DFT results

Formula, Case, Theory, Remark, Result
aqueous reaction H3PO4 + Ti(OH)3(OSi(OH)3) → Si(OH)3(OP(O)(OH)2) + Ti(OH)4, "1 M undissociated species in pure water, implicit solvent only", ωB97M-V/C-PCM//B3LYP-D4, checked against only a few measurements, Gibbs free energy of reaction at 25 °C 8.1 kJ mol⁻¹
conversion of H2O and Si(GeH3)3(SiH2OH) to SiH2(OH)2 and SiH(GeH3)3 in an aqueous medium, "1 M undissociated species in pure water, implicit solvent only", LC-ωPBE-D3(BJ)/SMD//B3LYP-D4, checked against only a few measurements, Gibbs free energy of reaction at 25 °C -87.2 kJ mol⁻¹
the aqueous reaction Si(CH3)4 + HF → CH4 + SiF(CH3)3, "undissociated molecules at 1 mol/L in pure water, no explicit solvent", PBE0-D3(BJ)/SMD//B3LYP-D4, checked against only a few measurements; the continuum hydrates HF too weakly, Gibbs free energy of reaction at 25 °C -136.2 kJ mol⁻¹
Si(CH3)2(OSiH3)2 + H3PO4 → Si(CH3)2(OSiH3)(OP(O)(OH)2) + SiH3(OH) in water, "1 M undissociated species in pure water, implicit solvent only", LC-ωPBE-D3(BJ)/SMD//B3LYP-D4, checked against only a few measurements, Gibbs free energy of reaction at 25 °C 3.5 kJ mol⁻¹
conversion of HCl and GeH2(GeH3)2 to GeHCl(GeH3)2 and H2 in an aqueous medium, "1 M undissociated species in pure water, implicit solvent only", DLPNO-CCSD(T)/CBS//B3LYP-D4 plus ωB97M-V/SMD solvation, checked against only a few measurements, Gibbs free energy of reaction at 25 °C -48.8 kJ mol⁻¹
aqueous reaction HF + H3FO6Si4 (SMILES F[Si]12O[SiH]3O[SiH](O[SiH](O3)O1)O2) → H4F2O6Si4 (SMILES O[SiH]1O[SiH]2O[SiH](O1)O[Si](F)(F)O2), "1 M undissociated species in pure water, implicit solvent only", LC-ωPBE-D3(BJ)/SMD//B3LYP-D4, checked against only a few measurements; the continuum hydrates HF too weakly, Gibbs free energy of reaction at 25 °C -77.5 kJ mol⁻¹
conversion of HF and GeF(OH)2(OSiH3) to SiH3(OH) and GeF2(OH)2 in an aqueous medium, "1 M undissociated species in pure water, implicit solvent only", PBE0-D3(BJ)/SMD//B3LYP-D4, checked against only a few measurements; the continuum hydrates HF too weakly, Gibbs free energy of reaction at 25 °C -16.2 kJ mol⁻¹
the aqueous reaction Si(OH)2(CH3)(OSi(OH)3) + H2O → Si(OH)3(CH3) + Si(OH)4, "undissociated molecules at 1 mol/L in pure water, no explicit solvent", r²SCAN-D4/SMD//B3LYP-D4, checked against only a few measurements, Gibbs free energy of reaction at 25 °C 3.5 kJ mol⁻¹
aqueous reaction HF + H2F2O2Si2 (SMILES F[Si]1(F)O[SiH2]O1) → SiF3(OSiH2OH), "1 M undissociated species in pure water, implicit solvent only", ωB97M-V/SMD//B3LYP-D4, checked against only a few measurements; the continuum hydrates HF too weakly, Gibbs free energy of reaction at 25 °C -127.2 kJ mol⁻¹; electronic reaction energy -160.2 kJ mol⁻¹
H3PO4 + SiF2(OH)(OSiH3) → SiF2(OH)(OP(O)(OH)2) + SiH3(OH) in water, "1 M undissociated species in pure water, implicit solvent only", ωB97M-V/C-PCM//B3LYP-D4, checked against only a few measurements, Gibbs free energy of reaction at 25 °C 24.6 kJ mol⁻¹
conversion of HBr and Ga(OH)2(PH2)(H2O) to PH3 and GaBr(OH)2(H2O) in an aqueous medium, "1 M undissociated species in pure water, implicit solvent only", PBE0-D3(BJ)/SMD//B3LYP-D4, checked against only a few measurements, Gibbs free energy of reaction at 25 °C -86.5 kJ mol⁻¹
conversion of NH3 and Ge(OH)3(OSiH3) to SiH3(OH) and Ge(OH)3(NH2) in an aqueous medium, "1 M undissociated species in pure water, implicit solvent only", PBE0-D3(BJ)/SMD//B3LYP-D4, checked against only a few measurements, Gibbs free energy of reaction at 25 °C 21.3 kJ mol⁻¹
process HF + Nb(O)(OH)2(ONb(O)(OH)2) → Nb(O)F(OH)2 + Nb(O)(OH)3 in the aqueous phase, "1 M undissociated species in pure water, implicit solvent only", DLPNO-CCSD(T)/CBS//B3LYP-D4 plus ωB97M-V/SMD solvation, checked against only a few measurements; the continuum hydrates HF too weakly, Gibbs free energy of reaction at 25 °C -17.0 kJ mol⁻¹
aqueous reaction H4F2O3Si3 (SMILES F[Si]1(F)O[SiH2]O[SiH2]O1) + H2O → SiF2(OH)(OSiH2OSiH2OH), "1 M undissociated species in pure water, implicit solvent only", LC-ωPBE-D3(BJ)/SMD//B3LYP-D4, checked against only a few measurements, Gibbs free energy of reaction at 25 °C 4.6 kJ mol⁻¹
the aqueous reaction HF + [SiH2(OH)(BH3)]⁻ → SiH2F(OH) + [BH4]⁻, "undissociated molecules at 1 mol/L in pure water, no explicit solvent", ωB97M-V/SMD//B3LYP-D4, "ωB97M-V favors borates' fluorination far too much, to judge by measurements; the continuum hydrates HF too weakly; continuum solvation is poor at so high a charge", Gibbs free energy of reaction at 25 °C -135.4 kJ mol⁻¹; electronic reaction energy -133.1 kJ mol⁻¹
conversion of SiF3(NHSiH3) and NH2OH to SiF3(ONH2) and SiH3(NH2) in an aqueous medium, "1 M undissociated species in pure water, implicit solvent only", ωB97M-V/C-PCM//B3LYP-D4, checked against only a few measurements, Gibbs free energy of reaction at 25 °C -15.4 kJ mol⁻¹
conversion of HF and SiCl(SiH3)3 to HCl and SiF(SiH3)3 in an aqueous medium, "1 M undissociated species in pure water, implicit solvent only", PBE0-D3(BJ)/SMD//B3LYP-D4, checked against only a few measurements; the continuum hydrates HF too weakly, Gibbs free energy of reaction at 25 °C -1.6 kJ mol⁻¹
the aqueous reaction CH3C(O)OOH + GeH(GeH3)2(SiH3) → CH3COOH + GeH(GeH3)(SiH3)(OGeH3), "undissociated molecules at 1 mol/L in pure water, no explicit solvent", LC-ωPBE-D3(BJ)/SMD//B3LYP-D4, checked against only a few measurements, Gibbs free energy of reaction at 25 °C -334.8 kJ mol⁻¹
the aqueous reaction Si(CH3)2(NH2)(NHSiH3) + H3PO4 → Si(CH3)2(NH2)(OP(O)(OH)2) + SiH3(NH2), "undissociated molecules at 1 mol/L in pure water, no explicit solvent", ωB97M-V/C-PCM//B3LYP-D4, checked against only a few measurements, Gibbs free energy of reaction at 25 °C -65.0 kJ mol⁻¹
the aqueous reaction H2O + Sn(OH)2(CH3)(OSn(OH)2(CH3)) → Sn(OH)3(CH3) + Sn(OH)3(CH3), "undissociated molecules at 1 mol/L in pure water, no explicit solvent", r²SCAN-D4/SMD//B3LYP-D4, checked against only a few measurements, Gibbs free energy of reaction at 25 °C -9.1 kJ mol⁻¹
conversion of HF and GeHF3 to GeF4 and H2 in an aqueous medium, "1 M undissociated species in pure water, implicit solvent only", r²SCAN-D4/SMD//B3LYP-D4, checked against only a few measurements; the continuum hydrates HF too weakly, Gibbs free energy of reaction at 25 °C 1.3 kJ mol⁻¹
H3PO4 + Si(OH)(OSiH3)(NHSiH3)2 → Si(OH)(NHSiH3)2(OP(O)(OH)2) + SiH3(OH) in water, "1 M undissociated species in pure water, implicit solvent only", LC-ωPBE-D3(BJ)/SMD//B3LYP-D4, checked against only a few measurements, Gibbs free energy of reaction at 25 °C 2.4 kJ mol⁻¹
process H2O + Hf(OH)3(NHHf(OH)3) → Hf(OH)3(NH2) + Hf(OH)4 in the aqueous phase, "1 M undissociated species in pure water, implicit solvent only", ωB97M-V/C-PCM//B3LYP-D4, checked against only a few measurements, Gibbs free energy of reaction at 25 °C -39.7 kJ mol⁻¹
process H2O + Si(OH)3(OP(O)(OH)2) → H3PO4 + Si(OH)4 in the aqueous phase, "1 M undissociated species in pure water, implicit solvent only", ωB97M-V/SMD//B3LYP-D4, checked against only a few measurements, Gibbs free energy of reaction at 25 °C -7.4 kJ mol⁻¹; electronic reaction energy 11.2 kJ mol⁻¹